crystal, symmetry, system, theory, remark, result, experiment
Nb4CN, P21/m, "(010) surface, 9.3 Å film", r2SCAN+rVV10, -, calculated band gap 0.00 eV, -
Co3NiSi8, Pmmm, "Pt-on-Co substitution (Pt(Co)) (site 2 of 2), site fraction 1/6", revTPSS, -, density of states within about 0.4 eV of the Fermi level 0.219 states/eV per atom, -
WO3, P4/mmm, "neutral vacancy on the O sublattice (V(O)) (site 2 of 2), +2% biaxial strain in the (001) plane, 32-atom supercell", GGA-PBEsol, -, calculated widest gap near the Fermi level 0.331 eV; calculated gap between filled and empty levels 0.000 eV, WO3 (P21/c): band gap 2.7 eV (n-type)
ordered Ta0.5Nb0.5C(10-10) surface, R-3m, 3.6 Å slab, GGA-PBEsol, -, density of states within about 0.2 eV of the Fermi level 0.485 states/eV per atom, -
Cr2SbTe, P-6m2, "(11-20) surface, 4.0 Å film", GGA-PBEsol, -, magnetic moment 1.58 μB/atom, -
NbSSe, P-6m2, "neutral S vacancy, 24-atom cell, from the pure elements", LDA, doubtful: it includes the strain energy of another functional's geometry, formation energy 2.73 eV, -
Al3GaTe2SeS, -, 2D sheet, PBEsol+D3, doubtful, electron affinity 4.02 eV, -
MoSTe, -, 2D sheet, PBE+SOC, doubtful, electron affinity 3.41 eV, -